Formula	Case	Functional	Remark	Result
aqueous oxidation of the Si-Si bond of SiH-Si at a corner of a ten-atom cage cut from silicon and capped with H, as on a (111) face (a cluster model of silicon) by peracetic acid	3 additional explicit water molecules, 1 M etchant, single-step oxidation	ωB97M-V/SMD//B3LYP-D4	this method missed its lab check; the change with temperature is unreliable	Gibbs energy barrier at 80 °C (largest rise from the reactants or any minimum reached first) 131.3 kJ/mol; log10 of the Eyring rate per bond in s⁻¹ (80 °C, 1 mol/L of etchant) -6.6
the aqueous oxidation of the Si-Ge bond of Si(GeH3)3-GeH3 (a cluster model of SiGe) by H2O2	3 further explicit waters, etchant at 1 mol/L, multistep oxidation	ωB97M-V/SMD//B3LYP-D4	this method missed its lab check; the change with temperature is unreliable; ωB97M-V's barriers for Ge and SiGe are far above those from measured etch rates	Gibbs energy barrier at 80 °C (largest rise from the reactants or any minimum reached first) 145.7 kJ/mol; log10 of the Eyring rate per bond in s⁻¹ (80 °C, 1 mol/L of etchant) -8.7
neutral aqueous hydrolysis of MoO2(OH)–OMoO2OH (a cluster mimicking MoO3) at the Mo–O bond	pure-water hydrolysis, 3 explicit water molecules added	ωB97M-V/SMD//B3LYP-D4	this method missed its lab check; the change with temperature is unreliable; rough, as its top isn't a saddle; the metal has fewer neighbors than in many solids, so may react far more easily than its film; the metal may hold too few waters; ωB97M-V's barriers on metals are below measured ones; forms with a further bridge, which can be much lower, were left out	Gibbs energy barrier at 80 °C (largest rise from the reactants or any minimum reached first) 36.8 kJ/mol; log10 of the Eyring rate per bond in s⁻¹ (80 °C, in pure water) 7.4; Gibbs energy barrier at 160 °C (largest rise from the reactants or any minimum reached first) 53.7 kJ/mol; log10 of the Eyring rate per bond in s⁻¹ (160 °C, in pure water) 6.5
H2PO4⁻-assisted Si–O hydrolysis step in the aqueous etching of SiO2 (modeled by the Si(OH)3-OSiH3 cluster)	3 extra explicit H2O, [etchant] = 1 M, associative pathway	ωB97M-V/SMD//B3LYP-D4	this method missed its lab check; the change with temperature is unreliable	Gibbs energy barrier at 80 °C (largest rise from the reactants or any minimum reached first) 67.2 kJ/mol; log10 of the Eyring rate per bond in s⁻¹ (80 °C, 1 mol/L of etchant) 2.9; Gibbs energy barrier at 160 °C (largest rise from the reactants or any minimum reached first) 82.0 kJ/mol; log10 of the Eyring rate per bond in s⁻¹ (160 °C, 1 mol/L of etchant) 3.1
reaction of the F⁻ anion with Si(OH)3–OSi(OH)3 (model compound for SiO2) that cleaves the Si–O linkage in water	no further explicit waters, etchant at 1 mol/L, associative path	ωB97M-V/SMD//B3LYP-D4	this method missed its lab check; the change with temperature is unreliable; with so few waters the separated reactants lie too high, so the etchant seems too reactive	Gibbs energy barrier at 80 °C (largest rise from the reactants or any minimum reached first) 39.9 kJ/mol; log10 of the Eyring rate per bond in s⁻¹ (80 °C, 1 mol/L of etchant) 7.0
splitting of the silicon–oxygen bond in Si(OH)3-OH by an F⁻ ion in water	3 extra explicit H2O, [etchant] = 1 M, associative pathway	ωB97M-V/SMD//B3LYP-D4	this method missed its lab check; the change with temperature is unreliable	Gibbs energy barrier at 80 °C (largest rise from the reactants or any minimum reached first) 88.1 kJ/mol; log10 of the Eyring rate per bond in s⁻¹ (80 °C, 1 mol/L of etchant) -0.2
Si(SiH3)(SnH3)(OH)-H + H2O2 reaction (aqueous Si-H oxidation, cluster model of SiGeSn)	3 additional explicit water molecules, 1 M etchant, single-step oxidation	ωB97M-V/SMD//B3LYP-D4	this method missed its lab check; the change with temperature is unreliable; B3LYP-D4 and ωB97M-V disagree, so the saddle may be misplaced; a lower path may exist; probably too high, as this functional overestimates saddles with a long O-O bond	Gibbs energy barrier at 80 °C (largest rise from the reactants or any minimum reached first) 172.4 kJ/mol; log10 of the Eyring rate per bond in s⁻¹ (80 °C, 1 mol/L of etchant) -12.6
the aqueous cleavage of the Si-O bond of Si(OH)3-OAs(OH)2 (a cluster model of arsenic-doped oxide) by water (helped by H3PO4)	3 further explicit waters, etchant at 1 mol/L, associative path	ωB97M-V/SMD//B3LYP-D4	this method missed its lab check; the change with temperature is unreliable	Gibbs energy barrier at 80 °C (largest rise from the reactants or any minimum reached first) 86.4 kJ/mol; log10 of the Eyring rate per bond in s⁻¹ (80 °C, 1 mol/L of etchant) 0.1; Gibbs energy barrier at 160 °C (largest rise from the reactants or any minimum reached first) 105.0 kJ/mol; log10 of the Eyring rate per bond in s⁻¹ (160 °C, 1 mol/L of etchant) 0.3
aqueous-phase HCl attack cleaving the Ge–N linkage of the Ge(OH)3-NH2 cluster representing an oxidized germanium nitride surface	associative route in 1 M pre-associated etchant with 3 extra explicit solvent waters	ωB97M-V/SMD//B3LYP-D4	this method missed its lab check; the change with temperature is unreliable	Gibbs energy barrier at 80 °C (largest rise from the reactants or any minimum reached first, even off the path) 35.4 kJ/mol; log10 of the Eyring rate per bond in s⁻¹ (80 °C, 1 mol/L of preassociated etchant) 7.6
Si-N cleavage by F⁻(aq) + NH4⁺(aq) in SiF3-NHSiH3 (SiN cluster model)	associative route in 1 M pre-associated etchant with 3 extra explicit solvent waters	ωB97M-V/SMD//B3LYP-D4	this method missed its lab check; the change with temperature is unreliable; ωB97M-V's Si-N barriers are far below those from measured etch rates	Gibbs energy barrier at 80 °C (largest rise from the reactants or any minimum reached first) 38.9 kJ/mol; log10 of the Eyring rate per bond in s⁻¹ (80 °C, 1 mol/L of preassociated etchant) 7.1
the aqueous cleavage of the Si-O bond of Si(OSiH3)2F-OSiH3 (a cluster model of SiO2) by NH3	3 further explicit waters, etchant at 1 mol/L, associative path	ωB97M-V/SMD//B3LYP-D4	this method missed its lab check; the change with temperature is unreliable	Gibbs energy barrier at 80 °C (largest rise from the reactants or any minimum reached first) 93.3 kJ/mol; log10 of the Eyring rate per bond in s⁻¹ (80 °C, 1 mol/L of etchant) -0.9
aqueous cleavage of the Si-H bond of Si(SiH3)3-H (a cluster model of silicon) by water (helped by F⁻)	3 extra explicit H2O, [etchant] = 1 M, associative pathway	ωB97M-V/SMD//B3LYP-D4	this method missed its lab check; the change with temperature is unreliable	Gibbs energy barrier at 80 °C (largest rise from the reactants or any minimum reached first) 140.5 kJ/mol; log10 of the Eyring rate per bond in s⁻¹ (80 °C, 1 mol/L of etchant) -7.9
aqueous-phase reaction of H3PO4, aided by H3O⁺, with the silicon nitride model compound Si(NH2)2(OH)-NHSiH3 to break the Si–N bond	associative route in 1 M pre-associated etchant with 3 extra explicit solvent waters	ωB97M-V/SMD//B3LYP-D4	this method missed its lab check; the change with temperature is unreliable; probably overstates the barrier, as another protonated group would leave first; ωB97M-V's Si-N barriers are far below those from measured etch rates	Gibbs energy barrier at 80 °C (largest rise from the reactants or any minimum reached first) 52.9 kJ/mol; log10 of the Eyring rate per bond in s⁻¹ (80 °C, 1 mol/L of preassociated etchant) 5.0; Gibbs energy barrier at 160 °C (largest rise from the reactants or any minimum reached first) 55.1 kJ/mol; log10 of the Eyring rate per bond in s⁻¹ (160 °C, 1 mol/L of preassociated etchant) 6.3
the aqueous cleavage of the Ga-O bond of Ga(OH)2(H2O)-OSn(OH)3 (a cluster model of an oxide of In, Ga, Zn or Sn, such as IGZO or ITO) by HCl	3 further explicit waters, etchant at 1 mol/L, its parts already together, a path on which the metal first binds the new group	ωB97M-V/SMD//B3LYP-D4	this method missed its lab check; the change with temperature is unreliable; the vibrations don't confirm a saddle; the metal has fewer neighbors than in many solids, so may react far more easily than its film; the metal may hold too few waters; ωB97M-V's barriers on metals are below measured ones; forms with a further bridge, which can be much lower, were left out	Gibbs energy barrier at 80 °C (largest rise from the reactants or any minimum reached first) 22.7 kJ/mol; log10 of the Eyring rate per bond in s⁻¹ (80 °C, 1 mol/L of preassociated etchant) 9.5
the aqueous cleavage of the Si-O bond of Si(CH3)2F-OSiH3 (a cluster model of a low-k organosilicate) by H3PO4	3 further explicit waters, etchant at 1 mol/L, associative path	ωB97M-V/SMD//B3LYP-D4	this method missed its lab check; the change with temperature is unreliable	Gibbs energy barrier at 80 °C (largest rise from the reactants or any minimum reached first) 102.0 kJ/mol; log10 of the Eyring rate per bond in s⁻¹ (80 °C, 1 mol/L of etchant) -2.2; Gibbs energy barrier at 160 °C (largest rise from the reactants or any minimum reached first) 119.6 kJ/mol; log10 of the Eyring rate per bond in s⁻¹ (160 °C, 1 mol/L of etchant) -1.5
the aqueous cleavage of the Si-Si bond of Si(SiH3)2(OH)-SiH3 (a cluster model of silicon) by water (helped by NH3)	3 further explicit waters, etchant at 1 mol/L, associative path	ωB97M-V/SMD//B3LYP-D4	this method missed its lab check; the change with temperature is unreliable; rough, as its top isn't a saddle	Gibbs energy barrier at 80 °C (largest rise from the reactants or any minimum reached first) 83.5 kJ/mol; log10 of the Eyring rate per bond in s⁻¹ (80 °C, 1 mol/L of etchant) 0.5
the aqueous cleavage of the Si-N bond of Si(OSiH3)(NH2)2-NHSiH3 (a cluster model of silicon oxynitride) by H3PO4	3 further explicit waters, etchant at 1 mol/L, associative path	ωB97M-V/SMD//B3LYP-D4	this method missed its lab check; the change with temperature is unreliable; probably overstates the barrier, as another protonated group would leave first; ωB97M-V's Si-N barriers are far below those from measured etch rates	Gibbs energy barrier at 80 °C (largest rise from the reactants or any minimum reached first) 46.2 kJ/mol; log10 of the Eyring rate per bond in s⁻¹ (80 °C, 1 mol/L of etchant) 6.0; Gibbs energy barrier at 160 °C (largest rise from the reactants or any minimum reached first) 49.3 kJ/mol; log10 of the Eyring rate per bond in s⁻¹ (160 °C, 1 mol/L of etchant) 7.0
acidic Ga–As hydrolysis (cluster: Ga(OH)2(H2O)-AsH2, model for: GaAs, etchant: aq. H3O⁺)	1 further explicit water, etchant at 1 mol/L, hydrolysis	ωB97M-V/SMD//B3LYP-D4	this method missed its lab check; the change with temperature is unreliable; the metal has fewer neighbors than in many solids, so may react far more easily than its film; the metal may hold too few waters; with so few waters the separated reactants lie too high, so the etchant seems too reactive; ωB97M-V's barriers on metals are below measured ones	Gibbs energy barrier at 80 °C (largest rise from the reactants or any minimum reached first) 72.6 kJ/mol; log10 of the Eyring rate per bond in s⁻¹ (80 °C, 1 mol/L of etchant) 2.1; Gibbs energy barrier at 160 °C (largest rise from the reactants or any minimum reached first) 72.0 kJ/mol; log10 of the Eyring rate per bond in s⁻¹ (160 °C, 1 mol/L of etchant) 4.3
OH⁻-mediated Si–O bond scission in aqueous Si(CH3)3-OSi(OH)3 (a molecular model of a silylated oxide or low-dielectric-constant film)	3 extra explicit H2O, [etchant] = 1 M, associative pathway	ωB97M-V/SMD//B3LYP-D4	this method missed its lab check; the change with temperature is unreliable	Gibbs energy barrier at 80 °C (largest rise from the reactants or any minimum reached first) 80.5 kJ/mol; log10 of the Eyring rate per bond in s⁻¹ (80 °C, 1 mol/L of etchant) 1.0
the aqueous cleavage of the Ga-O bond of Ga(OH)F(H2O)-OGa(OH)2(H2O) (a cluster model of Ga2O3) by H2O2 (keeping its O-O bond)	3 further explicit waters, etchant at 1 mol/L, a path on which the metal first binds the new group	ωB97M-V/SMD//B3LYP-D4	this method missed its lab check; the change with temperature is unreliable; the metal has fewer neighbors than in many solids, so may react far more easily than its film; the metal may hold too few waters; ωB97M-V's barriers on metals are below measured ones; forms with a further bridge, which can be much lower, were left out	Gibbs energy barrier at 80 °C (largest rise from the reactants or any minimum reached first) 55.0 kJ/mol; log10 of the Eyring rate per bond in s⁻¹ (80 °C, 1 mol/L of etchant) 4.7
the aqueous cleavage of the Si-N bond of Si(NHSiH3)2(OH)-NHSiH3 (a cluster model of silicon nitride) by water (helped by H3PO4)	3 further explicit waters, etchant at 1 mol/L, associative path	ωB97M-V/SMD//B3LYP-D4	this method missed its lab check; the change with temperature is unreliable; ωB97M-V's Si-N barriers are far below those from measured etch rates	Gibbs energy barrier at 80 °C (largest rise from the reactants or any minimum reached first) 67.0 kJ/mol; log10 of the Eyring rate per bond in s⁻¹ (80 °C, 1 mol/L of etchant) 3.0; Gibbs energy barrier at 160 °C (largest rise from the reactants or any minimum reached first) 85.7 kJ/mol; log10 of the Eyring rate per bond in s⁻¹ (160 °C, 1 mol/L of etchant) 2.6
aqueous cleavage of the Si-O bond of Si(OH)3-OAl(OH)3⁻ (a cluster model of a silicate of Al) by acid hydrolysis with H3O⁺	3 extra explicit H2O, [etchant] = 1 M, associative pathway	ωB97M-V/SMD//B3LYP-D4	this method missed its lab check; the change with temperature is unreliable; the metal has fewer neighbors than in many solids, so may react far more easily than its film; the metal may hold too few waters; forms with a further bridge, which can be much lower, were left out	Gibbs energy barrier at 80 °C (largest rise from the reactants or any minimum reached first) 87.3 kJ/mol; log10 of the Eyring rate per bond in s⁻¹ (80 °C, 1 mol/L of etchant) 0.0; Gibbs energy barrier at 160 °C (largest rise from the reactants or any minimum reached first) 96.8 kJ/mol; log10 of the Eyring rate per bond in s⁻¹ (160 °C, 1 mol/L of etchant) 1.3
reaction of the HF2⁻ ion with Si(GeH3)(SiH3)(OH)-H (a cluster model of SiGe) in water that breaks the Si-H bond	3 extra explicit H2O, [etchant] = 1 M, associative pathway	ωB97M-V/SMD//B3LYP-D4	this method missed its lab check; the change with temperature is unreliable	Gibbs energy barrier at 80 °C (largest rise from the reactants or any minimum reached first) 62.0 kJ/mol; log10 of the Eyring rate per bond in s⁻¹ (80 °C, 1 mol/L of etchant) 3.7
Si-Si bond cleavage in Si(SiH3)2(OH)-SiH3 (a cluster model of silicon) by HF in aqueous solution	3 extra explicit H2O, [etchant] = 1 M, associative pathway	ωB97M-V/SMD//B3LYP-D4	this method missed its lab check; the change with temperature is unreliable	Gibbs energy barrier at 80 °C (largest rise from the reactants or any minimum reached first) 102.7 kJ/mol; log10 of the Eyring rate per bond in s⁻¹ (80 °C, 1 mol/L of etchant) -2.3
aqueous oxidation of the Si-Si bond of Si(GeH3)(SiH3)(OH)-SiH3 (a cluster model of SiGe) by HO2⁻	3 extra explicit H2O, [etchant] = 1 M, multistep oxidation pathway	ωB97M-V/SMD//B3LYP-D4	this method missed its lab check; the change with temperature is unreliable	Gibbs energy barrier at 80 °C (largest rise from the reactants or any minimum reached first) 33.6 kJ/mol; log10 of the Eyring rate per bond in s⁻¹ (80 °C, 1 mol/L of etchant) 7.9
wet-etch step in which HF in water breaks the Ge-O bond of the SiGe cluster model GeH2(SiH3)-OH	3 extra explicit H2O, [etchant] = 1 M, associative pathway	ωB97M-V/SMD//B3LYP-D4	this method missed its lab check; the change with temperature is unreliable	Gibbs energy barrier at 80 °C (largest rise from the reactants or any minimum reached first) 74.0 kJ/mol; log10 of the Eyring rate per bond in s⁻¹ (80 °C, 1 mol/L of etchant) 1.9
aqueous cleavage of the Si-N bond of Si(NH2)2F-NHSiH3 (a cluster model of silicon nitride) by HO2⁻ (keeping its O-O bond)	3 extra explicit H2O, [etchant] = 1 M, associative pathway	ωB97M-V/SMD//B3LYP-D4	this method missed its lab check; the change with temperature is unreliable; probably overstates the barrier, as another protonated group would leave first; ωB97M-V's Si-N barriers are far below those from measured etch rates	Gibbs energy barrier at 80 °C (largest rise from the reactants or any minimum reached first, even off the path) 46.9 kJ/mol; log10 of the Eyring rate per bond in s⁻¹ (80 °C, 1 mol/L of etchant) 5.9
Si–O bond cleavage in the silicon oxynitride cluster model SiF3-OSi(NH2)3 by HF2⁻ in aqueous solution	3 extra explicit H2O, [etchant] = 1 M, associative pathway	ωB97M-V/SMD//B3LYP-D4	this method missed its lab check; the change with temperature is unreliable	Gibbs energy barrier at 80 °C (largest rise from the reactants or any minimum reached first) 58.3 kJ/mol; log10 of the Eyring rate per bond in s⁻¹ (80 °C, 1 mol/L of etchant) 4.3
aqueous-phase Si–O bond scission by HF + H3O⁺ in the SiO2 model cluster Si(OSiH3)2Cl-OSiH3	associative route in 1 M pre-associated etchant with 3 extra explicit solvent waters	ωB97M-V/SMD//B3LYP-D4	this method missed its lab check; the change with temperature is unreliable	Gibbs energy barrier at 80 °C (largest rise from the reactants or any minimum reached first) 81.1 kJ/mol; log10 of the Eyring rate per bond in s⁻¹ (80 °C, 1 mol/L of preassociated etchant) 0.9
aqueous cleavage of the Si-O bond of Si(OH)2-O in the ring Si(OH)2O(SiH2O) (a cluster model of strained SiO2) by water	3 additional explicit water molecules, pure water, associative mechanism	ωB97M-V/SMD//B3LYP-D4	this method missed its lab check; the change with temperature is unreliable	Gibbs energy barrier at 80 °C (largest rise from the reactants or any minimum reached first) 41.5 kJ/mol; log10 of the Eyring rate per bond in s⁻¹ (80 °C, in pure water) 6.7; Gibbs energy barrier at 160 °C (largest rise from the reactants or any minimum reached first) 56.5 kJ/mol; log10 of the Eyring rate per bond in s⁻¹ (160 °C, in pure water) 6.1
aqueous cleavage of the Si-O bond of Si(OH)-O at a corner of the prism Si6O9, on the edge between its two triangles, whose other corners bear H (a cluster model of SiO2) by HF with H3O⁺	associative route in 1 M pre-associated etchant with 3 extra explicit solvent waters	ωB97M-V/SMD//B3LYP-D4	this method missed its lab check; the change with temperature is unreliable	Gibbs energy barrier at 80 °C (largest rise from the reactants or any minimum reached first) 80.5 kJ/mol; log10 of the Eyring rate per bond in s⁻¹ (80 °C, 1 mol/L of preassociated etchant) 1.0
the aqueous oxidation of the Si-Ge bond of Si(OH)3-GeH3 (a cluster model of SiGe) by peracetic acid	3 further explicit waters, etchant at 1 mol/L, multistep oxidation	ωB97M-V/SMD//B3LYP-D4	this method missed its lab check; the change with temperature is unreliable; ωB97M-V's barriers for Ge and SiGe are far above those from measured etch rates	Gibbs energy barrier at 80 °C (largest rise from the reactants or any minimum reached first) 93.1 kJ/mol; log10 of the Eyring rate per bond in s⁻¹ (80 °C, 1 mol/L of etchant) -0.9